DFT (PBEsol) gives WIrCu intermetallic (space group #107) a reflectance at 589 nm of 51.95 %, a refractive index at 589 nm of 3.725, an extinction coefficient at 589 nm of 2.947 and a refractive index at 193 nm of 1.311.
DFT (PBEsol) gives TaMoCo6 intermetallic (space group #107) a reflectance at 589 nm of 68.28 %, a refractive index at 589 nm of 4.445, an extinction coefficient at 589 nm of 5.138, a refractive index at 193 nm of 1.037 and an extinction coefficient at 193 nm of 2.430.
r²SCAN0 gives Hg2Cd6S7Se (space group #156) a reflectance at 589 nm of 17.82 %, a refractive index at 589 nm of 2.461, an extinction coefficient at 589 nm of 0.004, a refractive index at 193 nm of 2.388 and an extinction coefficient at 193 nm of 1.253.
DFT (PBEsol) gives LaGaSn intermetallic (space group #191) a reflectance at 589 nm of 59.72 %, a refractive index at 589 nm of 3.080, an extinction coefficient at 589 nm of 3.733, a refractive index at 193 nm of 0.773 and an extinction coefficient at 193 nm of 2.322.
DFT (PBEsol) gives HfTa2TiO8 (hafnium tantalum titanium oxide) (space group #10) (remark: doubtful) a reflectance at 589 nm of 5.562 %, a refractive index at 589 nm of 1.613, an extinction coefficient at 589 nm of 0.068, a refractive index at 193 nm of 1.928 and an extinction coefficient at 193 nm of 1.139.
DFT (PBEsol) predicts that TaCo2Al5 intermetallic (space group #139) (at 6 GPa) has a reflectance at 589 nm of 56.78 %, a refractive index at 589 nm of 3.739, an extinction coefficient at 589 nm of 3.486, a refractive index at 193 nm of 1.699 and an extinction coefficient at 193 nm of 2.679.
r2SCAN meta-GGA predicts that Ir3Ag4Cu (space group P2/m) has a reflectance at 589 nm of 67.49 %, a refractive index at 589 nm of 2.315, an extinction coefficient at 589 nm of 4.183, a refractive index at 193 nm of 1.230 and an extinction coefficient at 193 nm of 1.596.
rev-vdW-DF2 gives Cu2CdSnS4 (space group C2) a reflectance at 589 nm of 33.34 %, a refractive index at 589 nm of 2.788, an extinction coefficient at 589 nm of 1.543, a refractive index at 193 nm of 1.520 and an extinction coefficient at 193 nm of 1.974.
r2SCAN meta-GGA gives Sr3TiFe2O9 (strontium titanium iron oxide) (space group #123) (-0.8% [110] uniaxial strain) a reflectance at 589 nm of 33.78 %, a refractive index at 589 nm of 2.786, an extinction coefficient at 589 nm of 1.579, a refractive index at 193 nm of 1.441 and an extinction coefficient at 193 nm of 0.775.
DFT (PBEsol) predicts that CaAg2GeO4 (space group #23) has a reflectance at 589 nm of 17.26 %, a refractive index at 589 nm of 2.405, an extinction coefficient at 589 nm of 0.183, a refractive index at 193 nm of 1.857 and an extinction coefficient at 193 nm of 0.790.
DFT (PBEsol) gives CaCu4SbAs (space group #65) (at 6 GPa) a reflectance at 589 nm of 54.94 %, a refractive index at 589 nm of 3.292, an extinction coefficient at 589 nm of 3.287, a refractive index at 193 nm of 1.576 and an extinction coefficient at 193 nm of 2.026.
r2SCAN meta-GGA predicts that NiAuAl4 intermetallic (space group #156) (lattice parameters set to NiCuAl4 values) has a reflectance at 589 nm of 70.65 %, a refractive index at 589 nm of 2.369, an extinction coefficient at 589 nm of 4.575, a refractive index at 193 nm of 0.840 and an extinction coefficient at 193 nm of 2.256.
MS-PBEl gives Co2PdGeSi2 (space group #123) (at 12 GPa) a reflectance at 589 nm of 51.76 %, a refractive index at 589 nm of 2.584, an extinction coefficient at 589 nm of 2.930, a refractive index at 193 nm of 2.865 and an extinction coefficient at 193 nm of 2.469.
DFT (PBEsol) gives YCoIn5 intermetallic (space group #123) a reflectance at 589 nm of 64.56 %, a refractive index at 589 nm of 3.989, an extinction coefficient at 589 nm of 4.487, a refractive index at 193 nm of 0.769 and an extinction coefficient at 193 nm of 2.275.
DFT (PBEsol) gives Nb3MoRu2 intermetallic (space group #123) (+1.5% [001] uniaxial strain) a reflectance at 589 nm of 66.33 %, a refractive index at 589 nm of 4.143, an extinction coefficient at 589 nm of 4.771, a refractive index at 193 nm of 0.914 and an extinction coefficient at 193 nm of 3.069.
DFT-LDA predicts that SnGe3Se3Te (space group #38) (+1% (100) biaxial strain) has a reflectance at 589 nm of 71.48 %, a refractive index at 589 nm of 4.077, an extinction coefficient at 589 nm of 5.604, a refractive index at 193 nm of 1.244 and an extinction coefficient at 193 nm of 2.024.
r2SCAN meta-GGA predicts that RuNiPt5Al intermetallic (space group #25) has a reflectance at 589 nm of 65.76 %, a refractive index at 589 nm of 2.815, an extinction coefficient at 589 nm of 4.282, a refractive index at 193 nm of 1.526 and an extinction coefficient at 193 nm of 1.552.
r2SCAN meta-GGA gives Pt5Ru intermetallic (space group #65) a reflectance at 589 nm of 75.75 %, a refractive index at 589 nm of 2.386, a refractive index at 193 nm of 1.103 and an extinction coefficient at 193 nm of 1.507.
r2SCAN meta-GGA gives SrMg2Ag intermetallic (space group #63) a reflectance at 589 nm of 59.38 %, a refractive index at 589 nm of 2.312, an extinction coefficient at 589 nm of 3.434, a refractive index at 193 nm of 0.666 and an extinction coefficient at 193 nm of 1.231.
r2SCAN meta-GGA gives α-Ta2C (space group P-3m1) (+3.38% shear strain between [1-100] and [0001]) (remark: doubtful: two programs disagree under PBEsol) a reflectance at 589 nm of 51.35 %, an extinction coefficient at 589 nm of 2.913 and an extinction coefficient at 193 nm of 2.199.
DFT (PBEsol) gives VPt intermetallic (space group #221) (remark: doubtful: two programs disagree under PBEsol) a reflectance at 589 nm of 58.88 %, a refractive index at 589 nm of 1.574, an extinction coefficient at 589 nm of 2.947, a refractive index at 193 nm of 1.324 and an extinction coefficient at 193 nm of 1.996.
r2SCAN meta-GGA predicts that Pt5Cu intermetallic (space group #65) has a reflectance at 589 nm of 75.62 %, a refractive index at 589 nm of 2.090, an extinction coefficient at 589 nm of 4.974, a refractive index at 193 nm of 1.397 and an extinction coefficient at 193 nm of 1.333.
r2SCAN meta-GGA gives LaZn2GeC (space group #63) a reflectance at 589 nm of 43.93 %, a refractive index at 589 nm of 3.074, an extinction coefficient at 589 nm of 2.309, a refractive index at 193 nm of 1.278 and an extinction coefficient at 193 nm of 2.062.
r2SCAN meta-GGA predicts that Ca2ZnSn (space group Fm-3m) (on the lattice of Ca2HgSn) has a reflectance at 589 nm of 60.29 %, a refractive index at 589 nm of 1.992, an extinction coefficient at 589 nm of 3.334, a refractive index at 193 nm of 0.625 and an extinction coefficient at 193 nm of 1.533.
DFT (PBEsol) predicts that TaCu (space group R-3m) has a reflectance at 589 nm of 68.31 %, a refractive index at 589 nm of 2.729, an extinction coefficient at 589 nm of 4.532, a refractive index at 193 nm of 1.225, an extinction coefficient at 193 nm of 2.121 and a lowest optical phonon at the zone centre (negative if imaginary) of 100.8 cm⁻¹.
rMGGAC predicts that tantalum phosphide (space group #109) has a reflectance at 589 nm of 46.31 %, a refractive index at 589 nm of 3.971, an extinction coefficient at 589 nm of 2.208, a refractive index at 193 nm of 2.488 and an extinction coefficient at 193 nm of 2.337.
DFT-LDA predicts that Ru7Pt intermetallic (space group #123) has a reflectance at 589 nm of 72.12 %, an extinction coefficient at 589 nm of 5.383, a refractive index at 193 nm of 0.782 and an extinction coefficient at 193 nm of 2.144.
HSE06+BSE gives SrTa2O6 (space group P4/mmm) (+2% biaxial strain in the (001) plane, other dimensions held) a reflectance at 589 nm of 16.13 % and a refractive index at 589 nm of 2.342.
rSCAN gives Ta3Au5 intermetallic (space group #123) a reflectance at 589 nm of 53.28 %, a refractive index at 589 nm of 3.765, an extinction coefficient at 589 nm of 3.087, a refractive index at 193 nm of 1.565 and an extinction coefficient at 193 nm of 2.173.
HSE06+BSE predicts that HfGeO4 (space group Cmmm) has a reflectance at 589 nm of 12.68 % and a refractive index at 589 nm of 2.106.
DFT (PBEsol) predicts that Ni2CuSn (space group Amm2) (on the lattice of Ni2AgSn) has a reflectance at 589 nm of 48.59 %, a refractive index at 589 nm of 2.596, an extinction coefficient at 589 nm of 2.696, a refractive index at 193 nm of 1.329 and an extinction coefficient at 193 nm of 2.256.
DFT (PBEsol) predicts that Ni3Sb4 (nickel antimonide) (space group #12) (at 7.5 GPa) has a reflectance at 589 nm of 60.25 %, a refractive index at 589 nm of 2.693, an extinction coefficient at 589 nm of 3.669, a refractive index at 193 nm of 1.124 and an extinction coefficient at 193 nm of 2.584.